formula; system; theory; remark; result
a-(HfO2)0.454(TiO2)0.335(Al2O3)0.081(ZrO2)0.13; -; r2SCAN+rVV10; a learned potential made the glass; "Cahill-Pohl minimum thermal conductivity at 300 K 1.0 W/(m K); Cahill-Pohl minimum thermal conductivity at high temperature 1.2 W/(m K); longitudinal speed of sound 5.34 km/s; transverse speed of sound 2.84 km/s"
a-(ZnO)0.83(In2O3)0.17; -; r2SCAN+rVV10; a learned potential made the glass; "mean Born charge (In) 3.17 e; mean Born charge (O) -2.12 e; mean Born charge (Zn) 2.11 e"
amorphous Hf53Al47 oxynitride with 20% N; -; r2SCAN+rVV10; "a learned potential made the glass; this method failed its lab check; its conductivities tend to be low"; "Allen-Feldman thermal conductivity at 300 K 0.847 W/(m K); thermal diffusivity at 300 K 0.339 mm²/s"
amorphous 55.4SiO2·44.6CaO; -; r2SCAN+rVV10; a learned potential made the glass; "mean Born charge (Ca) 2.36 e; mean Born charge (O) -1.77 e; mean Born charge (Si) 3.06 e"
amorphous Al74Si18Y8 oxide; -; r2SCAN+rVV10; a learned potential made the glass; density 3.21 g/cm³
a-Sc40O60 (at.%); Cl at an interstitial site, mean across sites; HSE; "this method missed its lab check; a learned potential made the glass"; "vertical level above valence band (charge 0 to -1) 2.97 eV; vertical level below conduction band (charge 0 to -1) 2.55 eV"
an amorphous solid of 34.0% Si, 66.0% Te by atoms; -; r2SCAN+rVV10; "a learned potential made the glass; its conductivities tend to be high"; "Cahill-Pohl minimum thermal conductivity at 300 K 0.25 W/(m K); Cahill-Pohl minimum thermal conductivity at high temperature 0.25 W/(m K); longitudinal speed of sound 2.31 km/s; transverse speed of sound 1.30 km/s"
amorphous HfSiO4; Cr on Si's site; HSE; "this method missed its lab check; a learned potential made the glass; often inside a band"; "standard deviation over sites of the vertical level above valence band (charge 0 to +1) 0.20 eV; standard deviation over sites of the vertical level above valence band (charge -1 to -2) 0.38 eV"